At the r2SCAN level, NaMgRhH6 (P-31c) shows a density of 2.75 g/cm3 and a cohesive energy of 2.82 eV atom⁻¹.